aqueous-phase [Ti(C5H8NO2)(OH)3(H2O)], distorted octahedral, singlet, ligand bound by 1 amine N and 1 carboxyl O; ligand, in any protonation state: L-prolinate
functional: ωB97M-V/SMD//B3LYP-D4 with no outer waters
HOMO energy: -10.157 eV
LUMO energy (may be a diffuse state): 0.606 eV
continuum solvation energy: -167.5 kJ/mol
dipole moment: 13.46 D

hydroxylated (0001) surface of α-quartz SiO2 with 9.7 geminal silanol groups nm⁻², etch step (*O)2Si(OH)2 + HF(g) → (*O)SiF(OH)2 + *OH (HF breaking the Si-O back bond), 1.44 nm² supercell
functional: transition-state theory on HSE06-D3(BJ)//r2SCAN+rVV10
remark: r2SCAN+rVV10 missed its lab check on barriers
log10 of the rate of crossing the barrier in s⁻¹ (from the gas at 1 Torr, per free site, 25 °C): -17.5
log10 of the rate of crossing the barrier in s⁻¹ (from the gas at 1 Torr, per free site, 250 °C): -9.0
log10 of the rate of crossing the barrier in s⁻¹ (from the gas at 1 Torr, per free site, 600 °C): -4.4
log10 of the rate constant of crossing the barrier in s⁻¹ (from the adsorbed state, 25 °C): -15.8
log10 of the rate constant of crossing the barrier in s⁻¹ (from the adsorbed state, 250 °C): -3.6
log10 of the rate constant of crossing the barrier in s⁻¹ (from the adsorbed state, 600 °C): 2.9

V_O in amorphous In-Ga-Zn-O (In:Ga:Zn = 1:3:6 at. ratio), sample #7, 154 atoms
functional: HISS
remark: a learned potential made the glass; not checked against measurements
long-range migration barrier from the deepest site (charge +2): 2.13 eV

amorphous Al2O3 with 7.2 OH per nm², (1,3-cyclohexadiene)(p-cymene)ruthenium adsorbed, 1.11 nm² cell
functional: r2SCAN+rVV10
remark: includes a surface proton's move; one patch of a glass that a learned potential made; the slab has a lower form
shortest distance from the molecule's Ru to the surface's H: 2.78 Å
net Bader charge of the adsorbed molecule: 0.02 e

monoclinic (P21/c) ZrO2 with Ba on 6.25% of the cation sites and compensating vacancies on 3.12% of the O sites, stress-free, one quasi-random Zr30Ba2O62 cell
functional: GGA-PBEsol
remark: not checked against measurements
shortest edge of the pseudocubic cell: 5.114 Å
middle edge of the pseudocubic cell: 5.273 Å
longest edge of the pseudocubic cell: 5.302 Å

the gas-phase protolysis Ru(EtCp)(dmpd) + N2H4 → Ru(NH2NH)(EtCp) + Hdmpd, Hdmpd: 2,4-dimethyl-1,3-pentadiene, dmpd: 2,4-dimethylpentadienyl
functional: ωB97X-D3(BJ)
Ru-C distance (reacting bond in the first reactant): 2.13 Å
Ru-C Mayer bond order (reacting bond in the first reactant): 2.96
Hirshfeld charge on the Ru in the first reactant: 0.34 e
H-N distance (reacting bond in the second reactant): 1.02 Å
H-N Mayer bond order (reacting bond in the second reactant): 0.99

Ru (space group P63/mmc), randomly placed interstitial C atoms, 6.2 per 100 lattice sites
functional: GGA-PBEsol
shortest distance from C to the nearest C: 2.65 Å
shortest distance from C to the nearest Ru: 1.95 Å
shortest distance from Ru to the nearest Ru: 2.52 Å

bare Cu(111), reaction HfCp(NMe2)3 → C11H22HfN3* + H* (by C-H scission; HfCp(NMe2)3 = (cyclopentadienyl)tris(dimethylamido)hafnium) at a full inhibitor layer of diethyl sulfide (bound by Et2S → C4H9S* + ½ H2; 2.7 per nm²), 1.48 nm² cell, gas at 10 Pa
functional: transition-state theory on optB88-vdW//r2SCAN+rVV10
remark: not checked against measurements; a product has no bond to the surface, and might desorb; an unconfirmed saddle; with estimated vibrations
log10 of the reverse rate constant in s⁻¹ (250 °C): 11.3